First-principles data

Q: What does LAK on r2SCAN geometries give for an O atom (bonded to 3 In; 3.05 Å from the defect) at an O vacancy holding one H (charge +1; as H on metal; the missing O was bonded to 3 In; nearest metals In at 2.0 Å, In at 2.2 Å, In at 2.3 Å, Ga at 3.2 Å and Zn at 3.6 Å) in InGaZnO<sub>4</sub> (amorphous, low density, 4.75 g/cm³) (remark: such values missed their lab check; a learned potential made the glass)?
A: The ¹⁷O quadrupole coupling constant (C_Q) is 5.32 MHz.